DFT results

formula  space group  method  remark  formation energy referenced to the Cm phases of Au2HgSiSSe3 and Au2HgSiSTe3 [meV per atom]
Au2HgSiSTe2Se  Cm  DFT-LDA  doubtful: it includes the strain energy of another functional's geometry  9.734